Calculated properties

1. zinc blende AlSb, Co substituting for Al (CoAl), charge state -1, 3 unpaired electrons: r2SCAN meta-GGA on-site force constant of Co (in any direction) 7.7 eV/Å²